Computed values

r2SCAN meta-GGA gives rhombohedral Ag₂F₃ in R3̄c a maximum ρλ over the transport axes of 37.1 ×10⁻¹⁶ Ω m² and a spin polarization P of the electric current of -100 %.

r2SCAN meta-GGA gives LaAgZn3 in Cmcm a maximum ρλ over the transport axes of 20.8 ×10⁻¹⁶ Ω m².